Simulation summary

Within ωB97M-V//ωB97X-D3(BJ), gaseous VF5 (name: vanadium pentafluoride) is found to have a F 2p contribution to the orbital from which the electron is removed in vertical ionisation of 99 % and an rms radius of the orbital vacated by ionization without geometry relaxation of 1.4 angstrom.
Within ωB97M-V//ωB97X-D3(BJ), gaseous SnF4(NCMe) (name: (acetonitrile)tetrafluorotin) is found to have a F 2p contribution to the orbital from which the electron is removed in vertical ionisation of 82 %, a N 2p contribution to the orbital from which the electron is removed in vertical ionisation of 8 %, a C 2p contribution to the orbital from which the electron is removed in vertical ionisation of 7 % and an rms radius of the orbital vacated by ionization without geometry relaxation of 2.3 angstrom.
gaseous MnF3 (name: manganese trifluoride) was studied in ωB97M-V//ωB97X-D3(BJ), where its F 2p contribution to the orbital from which the electron is removed in vertical ionisation equals 50 %, its Mn 3d contribution to the orbital from which the electron is removed in vertical ionisation equals 47 % and its rms radius of the orbital vacated by ionization without geometry relaxation equals 1.4 angstrom.
gaseous C6F14 (name: perfluorohexane) was studied in ωB97M-V//ωB97X-D3(BJ), where its F 2p contribution to the orbital from which the electron is removed in vertical ionisation equals 55 %, its C 2p contribution to the orbital from which the electron is removed in vertical ionisation equals 40 % and its rms radius of the orbital vacated by ionization without geometry relaxation equals 2.3 angstrom.
Within ωB97M-V//ωB97X-D3(BJ), gaseous WHF5 (name: pentafluorohydridotungsten) is found to have a F 2p contribution to the orbital from which the electron is removed in vertical ionisation of 38 %, a H 1s contribution to the orbital from which the electron is removed in vertical ionisation of 37 %, a W 5d contribution to the orbital from which the electron is removed in vertical ionisation of 18 %, a W 6s contribution to the orbital from which the electron is removed in vertical ionisation of 4 % and an rms radius of the orbital vacated by ionization without geometry relaxation of 1.6 angstrom.
Within ωB97M-V//ωB97X-D3(BJ), gaseous Mg(CF3)2 (name: bis(trifluoromethyl)magnesium) is found to have a F 2p contribution to the orbital from which the electron is removed in vertical ionisation of 39 %, a C 2p contribution to the orbital from which the electron is removed in vertical ionisation of 31 %, a C 2s contribution to the orbital from which the electron is removed in vertical ionisation of 22 %, a share of the vertical-ionization hole orbital not accounted for by the isolated atoms' occupied shells of 8 % and an rms radius of the orbital vacated by ionization without geometry relaxation of 2.4 angstrom.
gaseous CF3CH2CHF2 (name: 1,1,1,3,3-pentafluoropropane) was studied in ωB97M-V//ωB97X-D3(BJ), where its F 2p contribution to the orbital from which the electron is removed in vertical ionisation equals 52 %, its C 2p contribution to the orbital from which the electron is removed in vertical ionisation equals 32 %, its H 1s contribution to the orbital from which the electron is removed in vertical ionisation equals 12 % and its rms radius of the orbital vacated by ionization without geometry relaxation equals 1.7 angstrom.
gaseous Mg(CF3)Cl (name: chloro(trifluoromethyl)magnesium) was studied in ωB97M-V//ωB97X-D3(BJ), where its F 2p contribution to the orbital from which the electron is removed in vertical ionisation equals 38 %, its C 2p contribution to the orbital from which the electron is removed in vertical ionisation equals 25 %, its C 2s contribution to the orbital from which the electron is removed in vertical ionisation equals 15 %, its Cl 3p contribution to the orbital from which the electron is removed in vertical ionisation equals 11 %, its Mg 3s contribution to the orbital from which the electron is removed in vertical ionisation equals 5 % and its share of the vertical-ionization hole orbital not accounted for by the isolated atoms' occupied shells equals 6 %.
Within ωB97M-V//ωB97X-D3(BJ), gaseous Al(CF3)3 (name: tris(trifluoromethyl)aluminium) is found to have a F 2p contribution to the orbital from which the electron is removed in vertical ionisation of 45 %, a C 2p contribution to the orbital from which the electron is removed in vertical ionisation of 25 %, an Al 3p contribution to the orbital from which the electron is removed in vertical ionisation of 14 %, a C 2s contribution to the orbital from which the electron is removed in vertical ionisation of 11 %, a share of the vertical-ionization hole orbital not accounted for by the isolated atoms' occupied shells of 5 % and an rms radius of the orbital vacated by ionization without geometry relaxation of 2.1 angstrom.
Within ωB97M-V//ωB97X-D3(BJ), gaseous CH2FCH2F (name: 1,2-difluoroethane) is found to have a F 2p contribution to the orbital from which the electron is removed in vertical ionisation of 52 %, a C 2p contribution to the orbital from which the electron is removed in vertical ionisation of 32 %, a H 1s contribution to the orbital from which the electron is removed in vertical ionisation of 13 % and an rms radius of the orbital vacated by ionization without geometry relaxation of 1.6 angstrom.
Within ωB97M-V//ωB97X-D3(BJ), gaseous TiF4(NCMe) (name: (acetonitrile)tetrafluorotitanium) is found to have a F 2p contribution to the orbital from which the electron is removed in vertical ionisation of 35 %, a N 2p contribution to the orbital from which the electron is removed in vertical ionisation of 32 %, a C 2p contribution to the orbital from which the electron is removed in vertical ionisation of 25 %, a H 1s contribution to the orbital from which the electron is removed in vertical ionisation of 5 % and an rms radius of the orbital vacated by ionization without geometry relaxation of 2.1 angstrom.